Calculated properties

When Nb2MnB2 (P4/mbm) is calculated with DFT (r2SCAN), the logarithmic volume derivative of the magnetic moment is 5.95 and the inverse volume compressibility is 179 GPa.
We ran r2SCAN+U on Ba5Ti4MoO15 (Cmmm) and found that its logarithmic volume derivative of the magnetic moment is 0.55 and its inverse volume compressibility is 179 GPa.
We ran DFT (r2SCAN) on Sc6NiGe2 (P-62m) and found that its logarithmic volume derivative of the magnetic moment is -0.19 and its inverse volume compressibility is 84.2 GPa.
We ran r2SCAN+U on Ca2FePtO6 (P2_1/c) and found that its logarithmic volume derivative of the magnetic moment is 0.58 and its inverse volume compressibility is 172 GPa.
We ran DFT (r2SCAN) on Ni3Pt2 (I4/mmm) and found that its logarithmic volume derivative of the magnetic moment is 0.82 and its inverse volume compressibility is 229 GPa.
When CoIr2 (P-3m1) is calculated with DFT (r2SCAN), the logarithmic volume derivative of the magnetic moment is 1.29 and the inverse volume compressibility is 310 GPa.
We ran DFT (r2SCAN) on Ru2O5 (C2/c) and found that its logarithmic volume derivative of the magnetic moment is 0.90 and its inverse volume compressibility is 170 GPa.
We ran DFT (r2SCAN) on FeRu4ZnGa2 (P4/mmm) and found that its logarithmic volume derivative of the magnetic moment is 1.13 and its inverse volume compressibility is 225 GPa.
We ran DFT (r2SCAN) on MgNi2RhC (P4/mmm) and found that its logarithmic volume derivative of the magnetic moment is 7.66 and its inverse volume compressibility is 194 GPa.
We ran DFT (r2SCAN) on MoCrCoIr (Pmmm) and found that its logarithmic volume derivative of the magnetic moment is 3.23 and its inverse volume compressibility is 206 GPa.
We ran DFT (r2SCAN) on Y6MnS8 (Fm-3m) and found that its logarithmic volume derivative of the magnetic moment is 0.05 and its inverse volume compressibility is 86.8 GPa.
When nickel metaphosphate (C2/c) is calculated with r2SCAN+U, the logarithmic volume derivative of the magnetic moment is -0.02 and the inverse volume compressibility is 74.7 GPa.
We ran DFT (r2SCAN) on Cr2CoB2 (P4/mbm) and found that its logarithmic volume derivative of the magnetic moment is 1.37 and its inverse volume compressibility is 252 GPa.
When HfNbCr (Imma) is calculated with DFT (r2SCAN), the logarithmic volume derivative of the magnetic moment is 2.29 and the inverse volume compressibility is 125 GPa.
When NbVPd4 (C2/m) is calculated with DFT (r2SCAN), the logarithmic volume derivative of the magnetic moment is 2.74 and the inverse volume compressibility is 185 GPa.
We ran DFT (r2SCAN) on TiMnCoPt (Pmmm) and found that its logarithmic volume derivative of the magnetic moment is 1.04 and its inverse volume compressibility is 158 GPa.
When YPd2F8 (C2/m) is calculated with DFT (r2SCAN), the logarithmic volume derivative of the magnetic moment is 0.52 and the inverse volume compressibility is 32.1 GPa.
We ran DFT (r2SCAN) on VFeCoNi (Pmmm) and found that its logarithmic volume derivative of the magnetic moment is 1.69 and its inverse volume compressibility is 182 GPa.
We ran DFT (r2SCAN) on TiNi3Zn2 (P-3m1) and found that its logarithmic volume derivative of the magnetic moment is 3.70 and its inverse volume compressibility is 172 GPa.
When CmPt2 (Fd-3m) is calculated with DFT (r2SCAN), the logarithmic volume derivative of the magnetic moment is 0.09 and the inverse volume compressibility is 172 GPa.
We ran DFT (r2SCAN) on Ti5CuZn4 (Pmma) and found that its logarithmic volume derivative of the magnetic moment is 0.90 and its inverse volume compressibility is 116 GPa.
We ran DFT (r2SCAN) on Hf3VFe4 (P4/mmm) and found that its logarithmic volume derivative of the magnetic moment is 4.75 and its inverse volume compressibility is 119 GPa.
We ran DFT (r2SCAN) on Gd4RhCd (F-43m) and found that its logarithmic volume derivative of the magnetic moment is 0.09 and its inverse volume compressibility is 57.8 GPa.
We ran DFT (r2SCAN) on ScCoPtGa (F-43m) and found that its logarithmic volume derivative of the magnetic moment is 0.83 and its inverse volume compressibility is 150 GPa.
When Y6PtIn2 (P-62m) is calculated with DFT (r2SCAN), the logarithmic volume derivative of the magnetic moment is -0.12 and the inverse volume compressibility is 59.6 GPa.
We ran DFT (r2SCAN) on MnZn2Ga (P4/mmm) and found that its logarithmic volume derivative of the magnetic moment is 0.96 and its inverse volume compressibility is 89.7 GPa.
We ran DFT (r2SCAN) on Ti6Rh5Au (Immm) and found that its logarithmic volume derivative of the magnetic moment is 1.86 and its inverse volume compressibility is 195 GPa.
When Sc2ZnGa2 (C2/m) is calculated with DFT (r2SCAN), the logarithmic volume derivative of the magnetic moment is 0.30 and the inverse volume compressibility is 88.4 GPa.
We ran DFT (r2SCAN) on TiV4Cr (P4/mmm) and found that its logarithmic volume derivative of the magnetic moment is 6.01 and its inverse volume compressibility is 108 GPa.
When SrMn3(BO3)4 (C2) is calculated with r2SCAN+U, the logarithmic volume derivative of the magnetic moment is 0.46 and the inverse volume compressibility is 145 GPa.
We ran DFT (r2SCAN) on La5Fe2Bi (Fmmm) and found that its logarithmic volume derivative of the magnetic moment is 1.02 and its inverse volume compressibility is 38.5 GPa.
We ran DFT (r2SCAN) on Mn7GeN2 (P4/mmm) and found that its logarithmic volume derivative of the magnetic moment is 0.76 and its inverse volume compressibility is 106 GPa.